| Formula | System | Functional | Remark | Result |
|---|---|---|---|---|
| α-cristobalite SiO2(101) with 4.9 single silanols per nm² | reaction O-Sn(OMe)3* + NH3 → O-Sn(NH2)(OMe)2* + MeOH (co-reactant's ligand exchange; following O-H* + Sn(OMe)4 → O-Sn(OMe)3* + MeOH; the grafted Sn is bonded to one O and one OH of the surface), 1.63 nm² cell | rev-vdW-DF2//r²SCAN+rVV10 | not checked against measurements | energy change on reactant adsorption (adsorbed minus separated) -1.07 eV; E(separated products) − E(separated reactants) 0.39 eV; reaction energy at the best site found, after byproduct desorption and relative to the separated reactants 0.10 eV; energy of the adsorbed products relative to the separated reactants, prior to desorption -0.50 eV; ΔE_des (gaseous product) 0.89 eV |
| β-Si3N4(0001) with 6.0 NH2 and 6.0 NH per nm² | reaction N-SiMe(NMe2)2* + NH3 → N-SiMe(NH2)(NMe2)* + HNMe2 (co-reactant's ligand exchange; following N-H* + SiMe(NMe2)3 → N-SiMe(NMe2)2* + HNMe2; the grafted Si is bonded to one NH of the surface), 1.50 nm² cell | HSE06-D3(BJ)//r²SCAN+rVV10 with a CCSD(T) cluster correction | not checked against measurements | energy change on reactant adsorption (adsorbed minus separated) -0.39 eV; E(separated products) − E(separated reactants) 0.03 eV; energy of the adsorbed products relative to the separated reactants, prior to desorption -0.32 eV; ΔE_des (gaseous product) 0.35 eV |
| Ge(111):H (1 H per top Ge) | etch step (*Ge)3GeBr + HBr(g) → (*Ge)2GeBr2 + *GeH (HBr breaking the Ge-Ge back bond), 1.25 nm² slab model | rev-vdW-DF2//r²SCAN+rVV10 | not checked against measurements | energy change on adsorption of the intact reactant (negative if bound) -0.24 eV; ΔE_rxn from isolated reactants to product 0.44 eV |
| Si(100)-(2×1), with one H on each dimer atom | etch step (*Si)2(*SiH)SiI + HI(g) → (*Si)(*SiH)SiI2 + *SiH (HI breaking the Si-Si back bond), 1.18 nm² cell | HSE06-D3(BJ)//r²SCAN+rVV10 | not checked against measurements | energy change on adsorption of the intact reactant (negative if bound) -0.28 eV; ΔE_rxn from isolated reactants to product 0.95 eV; energy change on forming the product from the separated reactants at the most favourable site identified 0.00 eV |
| otherwise hydrogen-terminated diamond(110) | reaction C2H2(g) → C2H2* (addition to dangling bonds; one C atom bonds to each site) at two top atoms that face each other across a trough (bare C and bare C), lateral cell area of 1.07 nm² | RPBE//r²SCAN+rVV10 | not checked against measurements | energy of adsorption before reaction, with negative values for bound states 0.04 eV; energy of reaction, from isolated reactants to product -3.72 eV |
| Si0.5Ge0.5(100)-(2×1), with one H on each dimer atom | etch step H2O2(g) → H2O (near the surface, with no covalent bond to it) + O (on the site's neighbour Ge and a further Ge), with the surface's Ge-Ge parted (the first reaction of H2O2 near the Si-Ge back bond of (*Ge)(*GeH)(*Si)SiH), near the site: one Ge that starts bonded to Si at 2.40, Ge at 2.43, Ge at 2.45 and Ge at 2.45 Å, 1.22 nm² cell | r²SCAN+rVV10 | not checked against measurements; one random arrangement of the alloy | energy change on adsorption of the intact reactant (negative if bound) -0.32 eV |
| hydroxylated monoclinic HfO2(-111), with 2.3 terminal OH and 2.3 bridging OH per nm² | reaction O-H* + InMe3 → O-InMe2* + CH4 (first ligand exchange), 1.31 nm² cell | RPBE//r²SCAN+rVV10 | not checked against measurements | energy of adsorption before reaction, with negative values for bound states 0.33 eV; energy of reaction between isolated reactants and isolated products -0.88 eV; E(separated products, best site found) − E(separated reactants) -1.37 eV; ΔE_rxn from the separated reactants to the adsorbed products, prior to desorption -0.66 eV; energy required to desorb the gaseous product -0.22 eV |
| β-ZrF4(100) + 1 ZrF4 unit | ligand transfer F* + AlCl(CH3)2 → CH3* + AlFCl(CH3), which hands CH3 to the added Zr atom (originally bonded to 6 F), A = 1.54 nm² per surface cell | HSE06-D3(BJ)//r²SCAN+rVV10 | not checked against measurements | energy of adsorption before the reaction step (negative if bound) -1.58 eV; reaction energy ΔE = E(separated products) − E(separated reactants), lowest-energy surface structure found 0.37 eV |
| clean (-111) face of m-ZrO2 | reaction AlMe2(OiPr) → AlMe(OiPr)* + Me* (dissociative adsorption), lateral cell size 1.33 nm² | RPBE//r²SCAN+rVV10 | not checked against measurements | energy change on reactant adsorption (adsorbed minus separated) -1.34 eV; reaction energy ΔE_r with respect to the isolated reactants -0.79 eV; reaction energy from infinitely separated reactants to the product, best site found -0.75 eV |